Computed values

transition-state theory on r2SCAN+rVV10 (no better than guessing on published processes) gives the initial uptake of bis(ethylcyclopentadienyl)ruthenium after the inhibitor butanoic acid (100 Pa; a full layer wherever it stays) on adsorbate-free Ru(0001) against non-crystalline Si3N4 with 4.3 NH2 and 4.3 NH per square nanometre (precursor partial pressure 10 Pa) (remark: this method missed its lab check on sticking probabilities; first steps on ideal surfaces, not a film's selectivity; one patch of a glass that a learned potential made; the slab has a lower form; this approach missed its lab check on selectivity; uptake on Ru(0001) is rough; uptake on Si3N4 may be too low) an orders of magnitude by which uptake on Ru(0001) is faster than on Si3N4 at 150 °C of 22.2 and an orders of magnitude by which uptake on Ru(0001) is faster than on Si3N4 at 250 °C of 17.9.